Computed values

* Cu2 Ni1 Zn1 [P4/mmm], (001) plane strained biaxially by -0.8%: PBEsol strain normal to the (001) plane 0.938 %
* TaNbMo2P4 [Pmm2]: PBEsol energy of formation -0.90 eV/atom